Calculated properties

We ran RPBE on rescaled rev-vdW-DF2 geometries on subsurface interstitial Cl under the Si-terminated NbSi2(10-12) surface (1.0 Cl atoms/nm², most stable site up to 2.15 Å deep) (remark: the same calculation in rev-vdW-DF2 missed its lab check on pure metals; a host atom moved far off its site; metastable, as a structure with a displaced host atom lies over 1 eV lower) and found that its energy change on inserting one Cl atom into the solid from gaseous HCl with evolution of ½ H₂ gas (negative if energy is released) is 5.80 eV.